DFT results

## zirconia [P4$_{2}$/nmc, #137], point defect $\mathrm{As_{O}}$
HSE06 hybrid DFT results
nearest-neighbour As–Zr distance, charge state -1: 2.45 Å
distance of the As atom from the lattice site, charge -1: 0.39 Å